Crystal; System; Theory; Remark; Change in the barrier to electrons at the gate electrode (positive when the effective work function goes up) [eV]
interstitial H in a stack of amorphous HfO2 and amorphous SiO2 between TiN(001) electrodes with 1.7 more O per nm²; 3.2 Å inside the electrode from interface 1 (with the amorphous HfO2), 8.6×10¹³ per cm²; DFT (r2SCAN); "one site in one model; only its sign was checked against measurements"; -0.02
interstitial O in a stack of amorphous HfO2 between TaN(001) electrodes with 4.8 more O per nm²; 3.2 Å inside the electrode from interface 1, 8.0×10¹³ per cm²; hybrid DFT (HSE06); "one site in one model; includes a wider rearrangement of the stack; only its sign was checked against measurements"; 0.03
interstitial N in a stack of orthorhombic Hf0.5Zr0.5O2 between W(001) electrodes with 6.0 more O per nm²; in the electrode's outer plane at interface 1, 7.5×10¹³ per cm²; DFT-PBEsol; "one site in one model; only its sign was checked against measurements"; 0.01
Si on Hf's site in a stack of amorphous HfO2 between W(110) electrodes with 6.2 more O per nm²; 3.2 Å from the electrode's outer plane at interface 1, in the amorphous HfO2, at a site bonded to 7 O, 8.8×10¹³ per cm²; hybrid DFT (HSE06); "one site in one model; includes a wider rearrangement of the stack; only its sign was checked against measurements"; 0.02
an N vacancy in a stack of monoclinic HfO2(010) between TiN(001) electrodes with 3.7 more O per nm²; 4.2 Å inside the electrode from interface 1, at a site bonded to 6 Ti, 9.4×10¹³ per cm²; LAK; "one site in one model; includes a wider rearrangement of the stack; only its sign was checked against measurements"; 0.11
C-substituted O site in an a-SiO₂ stack with TaN(001) electrodes on both sides and 4.0 more O per square nanometre; 2.3 Å from the electrode's outer plane at interface 1, at a site bonded to 1 Si + 1 Ta, 8.0×10¹³ per cm²; DFT-PBEsol; "one site in one model; only its sign was checked against measurements"; 0.19
O on N's site in a stack of amorphous ZrO2 between TiN(001) electrodes with 5.2 more O per nm²; 4.3 Å inside the electrode from interface 1, at a site bonded to 6 Ti, 8.6×10¹³ per cm²; DFT (r2SCAN); "one site in one model; only its sign was checked against measurements"; -0.01
TiN(001)/a-Al₂O₃/TiN(001) stack with an interstitial N; 1.7 Å from the electrode's outer plane at interface 1, 8.6×10¹³ per cm²; DFT (r2SCAN); "one site in one model; includes a wider rearrangement of the stack; another form of the defect shifts it differently; only its sign was checked against measurements"; 0.50
interstitial C atom in a stack of amorphous SiO₂ between two Ru(0001) electrodes, with 1.1 excess O atoms per nm²; 1.0 Å from the electrode's outer plane at interface 1, 10.5×10¹³ per cm²; DFT-PBEsol; "one site in one model; only its sign was checked against measurements"; 0.07
Si on Hf's site in a stack of amorphous HfO2 between Pt(111) electrodes; 3.2 Å from the electrode's outer plane at interface 1, in the amorphous HfO2, at a site bonded to 6 O, 9.9×10¹³ per cm²; DFT-PBEsol; "one site in one model; another form of the defect shifts it differently; only its sign was checked against measurements"; 0.43
C in place of O in a stack of (001) monoclinic HfO₂ between (001) Ti₃AlC electrodes; 1.5 Å from the electrode's outer plane at interface 1, at a site bonded to 2 Hf + 1 Ti, 7.5×10¹³ per cm²; hybrid DFT (HSE06); "one site in one model; the defect moves or rebonds away from this site; run without spin; only its sign was checked against measurements"; 0.17
Nb substituting for Al in amorphous Al₂O₃ sandwiched between Mo(110) electrodes; 2.4 Å from the electrode's outer plane at interface 1, at a site bonded to 4 O, 8.9×10¹³ per cm²; DFT-PBEsol; "one site in one model; includes another atom's leaving its site; includes a wider rearrangement of the stack; only its sign was checked against measurements"; -0.08
substitutional Al_Zr defect in an o-Hf₀.₅Zr₀.₅O₂ stack with TiN(111) contacts on both sides and 5.6×10¹⁴ cm⁻² of additional O; 3.1 Å from the electrode's outer plane at interface 2, in the orthorhombic Hf0.5Zr0.5O2, at a site bonded to 6 O, 6.3×10¹³ per cm²; hybrid DFT (HSE06); "one site in one model; run without spin; only its sign was checked against measurements"; 0.13
substitutional titanium on the hafnium site in a monoclinic HfO₂(010) capacitor with two Mo(110) electrodes and 5.6 extra oxygen atoms per square nanometer; 3.2 Å from the electrode's outer plane at interface 1, in the monoclinic HfO2, at a site bonded to 7 O, 9.4×10¹³ per cm²; DFT (r2SCAN); "one site in one model; only its sign was checked against measurements"; 0.07
N_O substitution in the TaN(001)/amorphous Al₂O₃/TaN(001) sandwich; 2.1 Å from the electrode's outer plane at interface 1, at a site bonded to 2 Al + 1 Ta, 8.0×10¹³ per cm²; hybrid DFT (HSE06); "one site in one model; only its sign was checked against measurements"; 0.28
N-substituted O site in an a-Ta₂O₅ stack with TiN(001) electrodes on both sides and 5.2 more O per square nanometre; 2.0 Å from the electrode's outer plane at interface 1, at a site bonded to 1 Ta + 1 Ti, 8.6×10¹³ per cm²; hybrid DFT (HSE06); "one site in one model; only its sign was checked against measurements"; 0.09